Calculated properties

Within DD-r2SCAN, the C–N complex (C_Ge–N_Ge) in Ge (total spin moment of 1 μB in the 0 charge state and 0 μB in the -1 charge state) (remark: from an extrapolated curve; such barriers missed their lab check, and real ones can be far lower) is found to have an Eb,p (classical, CC diagram, q = -1 before capture) of 0.12 eV.

Ir on Zr's site in monoclinic ZrO2 (P21/c) (net spin 1 μB at charge -2 and 0 μB at charge -3) was studied in r2SCAN meta-GGA (remark: one charge is never the lowest (negative U); such energies were too low in their lab check), where its vertical emission energy for radiative electron capture at charge state -2 equals 0.28 eV and its vertical photoionisation energy for electron release from charge state -3 equals 1.80 eV.

Ga on Al's site next to a vacancy of O in θ-Al2O3 (C2/m) (charge +1, spin 1/2, on the Al site with 4 O at a mean 1.77 Å and the O site with 3 Al at a mean 1.83 Å, about Cs symmetry, nucleus: O with 1 Ga at 1.87 Å and 3 Al at 1.92 to 1.97 Å, 1.87 Å from the atom with the most spin) was studied in DD-PBE0 on HSE06 geometries (remark: this charge is never the stable one), where its ¹⁷O isotropic hyperfine coupling constant equals -21.2 MHz, its ¹⁷O anisotropic HFCC A_aniso (A∥ = A_iso + 2A_aniso) equals -6.01 MHz, its eQV_zz/h at the ¹⁷O nucleus equals -2.81 MHz and its ∫(ρ↑ − ρ↓) dV over the atom's Voronoi cell equals 0.033 electrons.

Within rev-vdW-DF2, the reaction Ir(MeCp)(chd)* → Ir(cyclo[C(CH2)CHCHCHCH])(chd)* + H* on Ir(211) precovered with 1.6 (MeCp) per nm² (1.82 nm² cell, chd: 1,3-cyclohexadiene) (remark: this method missed its lab check on clean surfaces' barriers; an adsorbate's ring lies on the surface, and has nearly left its metal) is found to have an Ea from the adsorbed reactant of 0.94 eV.

Within HSE06 hybrid DFT, Mn on the Hf site (Mn_Hf) in ZrHfO4 (Pc, #7) (polar orthorhombic phase, Hf and Zr in alternate (001) planes, charge +1, spin 2, about C1 symmetry, nucleus: O with 1 Mn at 1.90 Å, 1 Hf at 2.10 Å and 1 Zr at 2.26 Å, 1.9 Å from the atom with the most spin) (remark: a state with opposed spins is lower; the ground state is unsure) is found to have a smallest-magnitude principal value of the ¹⁷O hyperfine tensor of -0.50 MHz, an intermediate-magnitude principal value of the ¹⁷O hyperfine tensor of 5.31 MHz, a ¹⁷O principal hyperfine coupling constant (largest in magnitude) of -23.0 MHz and a core contribution to the ¹⁷O Fermi contact term of 5.29 MHz.

the intermediate in the aqueous cleavage of the Si-Si bond of SiHF2-SiH3 (a cluster model of silicon) by water (helped by H3PO4) (3 further explicit waters, etchant at 1 mol/L, associative path; at this point: adduct) was studied in ωB97M-V/SMD//B3LYP-D4, where its bond order (Wiberg) of the Si–Si linkage to the departing fragment equals 0.92, its central Si atomic charge (IAO) equals 1.31 e, its partial charge on the leaving silicon from intrinsic atomic orbital analysis equals 0.28 e and its new-bond Si–O Wiberg index equals 0.65.

Within RPBE on rescaled PBEsol geometries, a kink in the A-type step on the (111) surface of Al (Fm-3m, #225) (using the kinked (9 7 13) surface without reconstruction, kink separation 7.1 Å, terraces of width 9.5 Å) (remark: the same calculation in r2SCAN+rVV10 missed its lab check; not converged with the slab's thickness or the k-mesh) is found to have a kink creation energy of 61 meV, an estimated mean separation of thermally excited kinks (25 °C, independent-kink approximation) of 1.8 nm, an estimated mean separation of thermally excited kinks (200 °C, independent-kink approximation) of 0.93 nm and an estimated mean separation of thermally excited kinks (400 °C, independent-kink approximation) of 0.69 nm.

Rh interstitial in a-MgSiO3 (charge state 0, averaged over the lowest-energy site in each cell) was studied in r2SCAN meta-GGA (remark: this method missed its lab check; a learned potential made the glass), where its shortest Rh–X distance (X = any atom) equals 2.04 Å.

Ca migration by the vacancy mechanism in NbN (P-6m2) (on Nb's site, paired with a vacancy of Nb, rich limits set by the pure elements or spontaneous vacancies, ignoring other compounds) was studied in PBEsol on r2SCAN geometries (remark: the same calculation in r2SCAN missed its lab check; a structure wasn't relaxed in its final electronic state; diffusion in real samples may be far faster), where its Q with thermal equilibrium vacancies (Nb-rich limit) equals 6.12 eV and its Q with thermal equilibrium vacancies (N-rich limit) equals 3.46 eV.

Co on In's site in ZnInGaO4 (R3m) (ordered model, charge +1, 1 unpaired electron, no free-carrier scattering, averaged over directions) was studied in r2SCAN + T-matrix and Boltzmann transport (remark: this method missed its lab check on dopants that give free carriers; the defect's scattering is probably a little low; leaves out scattering by the defect's spin or reorientation; the change in the bonds probably reaches beyond the atoms calculated; the real, disordered material conducts heat much less well), where its κ_lat(300 K) at a defect concentration of 1×10¹⁷ cm⁻³ equals 24.0 W/(m·K), its phonon thermal conductivity at 300 K and a defect density of 1 × 10¹⁸ cm⁻³ equals 23.9 W/(m·K), its κph (T = 300 K, n_def = 1 × 10¹⁹ cm⁻³) equals 23.6 W/(m·K), its lattice thermal conductivity κL (300 K, 1e20 defects/cm³) equals 21.4 W/(m·K) and its phononic thermal conductivity at 300 K with 1 × 10²¹ defects per cubic centimetre equals 14.0 W/(m·K).

The reaction Si-O + HBr → Si-Br + H-O of one molecule with one Si-O bond in amorphous SiO2 with one OH group per six Si atoms (Si36O75H6 model) (one site chosen for a low-lying TS, d(Si–O) = 1.63 Å, ∠Si–O–Si = 136°, 4 O on the attacked Si, 2 Si on the leaving O) was studied in rev-vdW-DF2 on r2SCAN+rVV10 geometries (remark: barely checked against measurements; the glass is a bond-switching model; probably about 0.2 eV too low, to judge by coupled cluster on molecules), where its energy of the transition state with respect to the separated reactants (free molecule and glass) equals 0.72 eV and its reaction barrier measured from the molecule's most stable state beside the bond equals 0.88 eV.

H(ads) on Ru(10-15) precovered by 1,3-cyclohexadiene at 1.2 molecules per nm² (1.69 nm² cell, chd: 1,3-cyclohexadiene) was studied in rev-vdW-DF2, where its sum of net atomic Bader charges over the adsorbate equals -0.28 e, its adsorption-induced work function change equals 0.02 eV and its highest unscaled harmonic adsorbate frequency ω_max equals 1108 cm^-1.

Within transition-state theory with Eckart tunneling on PBE0-D3(BJ)//ωB97X-D3(BJ), HfCl2F2 + HF → HfClF3 + HCl (gas-phase protonolysis) (remark: the same calculation in ωB97M-V missed its lab check on rates; overstated, as the saddle lies below the reactants) is found to have a log10 of the high-pressure-limit rate constant (cm³ molecule⁻¹ s⁻¹) at 100 °C of -11.9, a log10 of the high-pressure-limit rate constant (cm³ molecule⁻¹ s⁻¹) at 200 °C of -12.1, a log10 of the high-pressure-limit rate constant (cm³ molecule⁻¹ s⁻¹) at 300 °C of -12.2 and a log10 of the high-pressure-limit rate constant (cm³ molecule⁻¹ s⁻¹) at 400 °C of -12.3.

the aqueous cleavage of the Ge-Si bond of GeH(SiH3)(OH)-SiH3 (a cluster model of SiGe) by acid hydrolysis with H3O⁺ (3 further explicit waters, etchant at 1 mol/L, direct path with no adduct) was studied in r2SCAN-D4/SMD//B3LYP-D4 (remark: this method missed its lab check; probably too high, as the hydronium must stay beside the bond), where its reactant-complex free energy at 25 °C, referenced to the free reactants equals 20.2 kJ/mol and its Gibbs free energy of the product complex relative to the separated reactants at 25 °C equals 10.2 kJ/mol.

the aqueous cleavage of the Sn-O bond of Sn(OH)3-OZn(OH)(H2O)2 (a cluster model of an oxide of In, Ga, Zn or Sn, such as IGZO or ITO) by acid hydrolysis with H3O⁺ (with 3 extra water molecules treated explicitly, 1 mol L⁻¹ etchant, via hydrolysis) was studied in B3LYP-D4/C-PCM (remark: this method missed its lab check; the metal has fewer neighbors than in many solids, so may react far more easily than its film; the metal may hold too few waters; ωB97M-V's barriers on metals are below measured ones; forms with a further bridge, which can be much lower, were left out), where its Gibbs free energy rise ΔG (25 °C, between the two barrier-defining points of ωB97M-V) equals 48.6 kJ/mol.

A Si atom (in C6H16NSi; bonded to 2 H and N, and to F of the surface) of reacted SiH3(NiPr2) (split into C6H16FNSi (with F from the slab, with no bond to the surface) and H (on Si)) on dimerized Si(100) (2×1) with a monolayer of F, one on each dimer atom (adsorbed at an areal density of 0.85/nm²) was studied in r2SCAN ΔSCF on r2SCAN+rVV10 geometries (remark: its lab check passed, but had no case like this; other products may be lower), where its EB(Si 2p3/2) (adsorbate-free surface E_vac = 0, calibrated to one experimental line) equals 107.10 eV, its Si 2p3/2 relative binding energy (substrate line set to zero) equals 1.56 eV, its initial-state term of ΔEB(Si 2p3/2) relative to the substrate line equals -0.64 eV and its final-state component of the Si 2p3/2 CLS (referenced to the substrate line) equals 2.20 eV.

An In atom (with a share of the trapped electrons; neighbours O at 2.19, 2.23, 2.25 and 2.26 Å; nearest metal Ga at 2.61 Å; 1.61 Å from the defect) at an O vacancy (charge 0; the missing O was bonded to 1 In and 2 Ga; nearest metals In at 1.6 Å, Ga at 1.7 Å, Ga at 2.2 Å, Zn at 3.4 Å and Zn at 3.5 Å) in amorphous oxide with a metal composition of In:Ga:Zn = 2:1:1 was studied in r2SCAN meta-GGA (remark: such values missed their lab check, which had only other elements; a learned potential made the glass), where its C_Q (e²qQ/h) of ¹¹⁵In equals 242 MHz and its EFG tensor asymmetry equals 0.72.

Within r2SCAN ΔSCF on r2SCAN+rVV10 geometries, a surface Co atom (bonded to 9 Co, and to N and 2 Si of the adsorbate; level with the adsorbate-free surface's top heavy atom) beside intact adsorbed trisilylamine on clean (0001) surface of cobalt (adsorbed at an areal density of 1.19/nm²) (remark: its lab check passed, but had no case like this; its calibration, in a metal, may not carry over; at best metastable, as a reacted form is lower; about the mean of a spin-split line) is found to have a Co 2p3/2 binding energy (referenced to the Fermi level, calibrated to one measured line) of 778.46 eV.

Within DD-PBE0 on HSE06 geometries, Al on Si's site next to C on Si's site in 3C-SiC (F-43m) (3C polytype, charge 0, spin 1/2, about Cs symmetry, nucleus: Si with 4 C at 1.86 to 1.94 Å, 1.94 Å from the atom with the most spin, mean of 2 alike) is found to have a ∫(ρ↑ − ρ↓) dV over the atom's Voronoi cell of 0.006 electrons.

Within PBEsol ΔSCF on r2SCAN+rVV10 geometries, an I atom (in I3Si; bonded to Si, and to Ti of the surface; one of 2 alike) of reacted SiI4 (split into I3Si (on Ti) and I (on Ti)) on bare TiN(100) (coverage 0.86 per nm²) (remark: not checked against measurements; other products may be lower) is found to have a BE(I 3d5/2) + Φ(adsorbate-free surface) − BE(I 3d5/2, I bonded to Si in SiI4 gas) of -3.43 eV.

Within r2SCAN+rVV10, a (001)-stacked superlattice of perovskite-structured BaTiO3 and BaSnO3 (1 and 1 cation planes in turn, stress-free, space group Amm2, pseudocubic axes a ≤ b) (remark: not checked against measurements) is found to have a mean Ti polar displacement along the a axis of 0.140 Å, a mean Ti polar displacement ⟨ub⟩ of 0.140 Å, an avg. Ti polar shift ∥ c of 0.000 Å and a polarization P from ionic displacements and formal charges of 14.5 μC cm⁻².

Cr on Zn's site in MgZnO2 (Pmc21) (an ordered alloy) was studied in HSE06 hybrid DFT (remark: this method missed its lab check on levels), where its 0–0 transition energy for electron capture starting from charge state +2 equals 2.19 eV, its relaxation energy for electron capture in charge state +2 equals 1.42 eV, its ⟨ħω⟩ (e⁻ capture, initial q = +2) equals 83 meV, its lower bound on the Huang–Rhys factor S for electron capture in charge state +2 equals 17.0 and its classical energy barrier to non-radiative electron capture by the defect in charge state +2 equals 0.11 eV.

An O atom (bonded to 3 Ga; 3.33 Å from the defect) at interstitial H (charge -1; as a hydroxyl; nearest metals Ga at 2.4 Å, Ga at 2.5 Å, Ga at 2.5 Å, Ga at 2.6 Å and Zn at 2.6 Å) in gallium zinc oxide (amorphous, 5 Ga per 1 Zn) was studied in r2SCAN meta-GGA (remark: not checked against measurements; a learned potential made the glass; metals trap two of the electrons; includes a lasting rearrangement of the glass; without the cell's charged background, about 0.2 eV higher per unit of positive charge; with the core hole its sign may differ), where its initial-state oxygen 1s core-electron binding energy minus its mean value in the film without defects equals 0.20 eV and its initial-state O 1s core-level shift (CLS) from the same atom's binding energy in the pristine structure equals -0.04 eV.

the reaction TaCp(CO)4(g) + 2 SiH4(g) → TaSi2(s) + 5/2 C2H4(g) + 4 CO(g) + 3/2 H2(g) was studied in CCSD(T) with measured sublimation enthalpies and rev-vdW-DF2's formation energy of the solid, where its ΔH(298 K) of reaction equals 0.34 eV.

the Ga vacancy plus 3 H near the interface of Al2O3 on GaN(0001) (0.8 Å into the GaN from its (0001) gallium-face interface with Al2O3 (interface 1)) was studied in HSE06 hybrid DFT (remark: one site in one model; the defect moves or rebonds away from this site; its depth differs with its charge), where its spin-only total magnetic moment of the supercell, charge state +5 equals 1 Bohr magnetons and its maximum Hirshfeld spin moment on a single atom (N), charge state +5 equals 0.56 Bohr magnetons.

Within r2SCAN+rVV10 on rev-vdW-DF2 geometries, an ordered monolayer of the thiol C2H6S (R-SH → RS* + ½ H2, R = ethyl) on (111) face of bare platinum (remark: this kind of calculation missed its lab check) is found to have a surface density that minimises the energy per adsorbed molecule (3.75, 4.28 and 5 compared) of 3.75 molecules/nm².

The C–vacancy complex (C_N–v_Al) in AlN (M_tot = 0 μ_B at q = 0, M_tot = 1 μ_B at q = -1, metastable state at q = -1) was studied in r2SCAN meta-GGA (remark: it has rearranged away from the named sites; one charge is never the lowest (negative U); the same atoms are lower as another defect; such values missed their lab check), where its PL band width W(0 K) for hole capture by the -1 state equals 0.62 eV.

Within LAK on r2SCAN geometries, an H atom (neighbours Ga at 1.58 Å (which has 3 O), Ga at 2.12 Å (4 O); nearest O at 2.67 and 2.78 Å) at interstitial H (charge -1; as H on metal; nearest metals Ga at 1.6 Å, Ga at 2.1 Å, In at 3.1 Å, Ga at 3.3 Å and Ga at 3.4 Å) in amorphous oxide with a metal composition of In:Ga:Zn = 1:4:1 (remark: such values missed their lab check, which had only other elements; a learned potential made the glass; usually not the lowest form at this charge; includes a lasting rearrangement of the glass) is found to have a quadrupolar coupling C_Q(²H) of 0.075 MHz and an EFG tensor asymmetry of 0.14.

gaseous (SiH3)2O (name: disiloxane) was studied in binary-encounter-Bethe (BEB) theory on G0W0 levels//ωB97X-D3(BJ) (remark: not checked against measurements), where its total electron impact ionisation cross-section at 100 eV equals 9.47 Å², its total electron impact ionisation cross-section at 200 eV equals 7.34 Å², its total electron impact ionisation cross-section at 500 eV equals 4.22 Å² and its total electron impact ionisation cross-section at 1000 eV equals 2.53 Å².

Within r2SCAN+rVV10, a single Zr adatom at a close-packed step of Au(100) (remark: this method missed its lab check on barriers; the search for paths was incomplete; a lower route may have been missed; the adatom is metastable, as it's lower once it enters or rearranges the surface; a saddle lies slightly off the traced path) is found to have a hopping activation energy along the base of the step of 0.290 eV.

H transport along the coincidence interface of Rh(111) with TaN(0001) of WC type, Ta-terminated (domain-matched at 16:13 surface unit cells, 13.9° twist, TaN carrying strains of 1.5% and 1.5%) was studied in RPBE (remark: the same calculation in r2SCAN missed its lab check; an idealized interface), where its interstitial H migration energy along [-101] equals 0.58 eV and its interstitial H migration energy along [1-21] equals 0.58 eV.

Within LAK on r2SCAN geometries, an In atom (bonded to 5 O; 3.52 Å from the defect) at an O vacancy with one H 4.1 Å away (charge +1; as H on metal; the missing O was bonded to 3 Ga; the metals nearest to the vacant site are Ga at 2.2 Å, Ga at 2.6 Å, Ga at 2.9 Å, Ga at 3.1 Å and Ga at 3.1 Å) in indium gallium oxide (amorphous, 1 In per 5 Ga) (remark: such values missed their lab check, which had only other elements; a learned potential made the glass) is found to have a C_Q (e²qQ/h) of ¹¹⁵In of 87 MHz.